Calculated properties

* Pb2Hg2S3Se (R3m): MACE-MPA-0 (machine-learned potential) formation energy from the elements -0.23 eV per atom
* orthorhombic Na$_2$LiS$_3$ (Amm2): PBE+D3 (remark: doubtful: it includes the strain energy of another functional's geometry) formation energy from the elements -0.94 eV per atom
* hexagonal NaS$_2$ (P6$_3$/mmc): vdW-DF-C09 (remark: doubtful: it includes the strain energy of another functional's geometry) formation energy from the elements -0.06 eV per atom; vs observed: NaS2 (I-42d): formation enthalpy = -49.2 kcal/mol (298 K)
* ScIn4Al3N8 (Pm): PET-OMAD-S+D3(BJ) (machine-learned potential) formation energy from the elements -0.76 eV per atom
* tetragonal Ca$_2$SbTaO$_6$ (I4/m): LDA formation energy from the elements -2.82 eV per atom
* monoclinic HfGeSi$_2$O$_8$ (C2/m): PBEsol formation energy from the elements -2.64 eV per atom
* rhombohedral WReS$_4$ (R3m): vdW-DF (remark: doubtful: it includes the strain energy of another functional's geometry) formation energy from the elements -0.57 eV per atom
* tetragonal Ti$_2$Sn$_3$O$_{10}$ (P4$_2$/mnm): PBE formation energy from the elements -2.15 eV per atom
* CdI2-type FeCl$_2$, started as C2/m: PET-OMat-S (machine-learned potential) (remark: doubtful: it includes the strain energy of another functional's geometry) formation energy from the elements -0.88 eV per atom; vs observed: FeCl2 (R-3m): formation enthalpy = -342 kJ/mol, or -1.18 eV/atom (298 K)
* trigonal Zr$_2$PtS$_2$Se$_4$ (P3m1): rev-vdW-DF2 formation energy from the elements -1.10 eV per atom
* tetragonal Pb$_2$ZrNbO$_6$ (P4/mmm): SevenNet-l3i5 (machine-learned potential) formation energy from the elements -2.15 eV per atom
* trigonal Si$_2$CGe (P3m1): PET-OMat-S (machine-learned potential) formation energy from the elements 0.32 eV per atom
* orthorhombic ordered Hf$_{0.25}$Zr$_{0.75}$Se$_2$ (Pmmm): r²SCAN formation energy from the elements -1.19 eV per atom
* tetragonal InAgO (P4$_2$22): MACE-MPA-0 (machine-learned potential) formation energy from the elements -0.37 eV per atom
* orthorhombic Pb$_2$InNbO$_6$ (Amm2): PBEsol formation energy from the elements -1.83 eV per atom
* orthorhombic TlI: LDA formation energy from the elements -0.82 eV per atom; vs observed: formation enthalpy = -31.1 kcal/mol (298 K)
* hexagonal SrZrSe$_3$ (P6$_3$/mmc): PET-OMAD-S (machine-learned potential) formation energy from the elements -1.48 eV per atom
* hexagonal HfN (P6$_3$/mmc), started as NiAs type: PBE formation energy from the elements -1.37 eV per atom; vs observed: HfN (B1, Fm-3m): formation enthalpy = -88.2 kcal/mol (298 K)
* monoclinic Ni$_3$Cd$_3$Te$_4$ (Pm): r²SCAN (remark: doubtful: it includes the strain energy of another functional's geometry) formation energy from the elements -0.15 eV per atom
* tetragonal LiCuFeF$_4$ (P4$_1$22): PBE+U formation energy from the elements -2.33 eV per atom
* L10 CoNi (P4/mmm): PBEsol formation energy from the elements 0.01 eV per atom
* monoclinic CrFeB$_8$ (P2/m): SCAN (remark: doubtful: it includes the strain energy of another functional's geometry) formation energy from the elements -0.20 eV per atom
* hexagonal MnGa$_2$GeO$_6$ (P$\bar{6}$m2): revTPSS (remark: doubtful: it includes the strain energy of another functional's geometry) formation energy from the elements -1.51 eV per atom
* tetragonal AlNbRu$_2$ (P4/mmm): PBE formation energy from the elements -0.58 eV per atom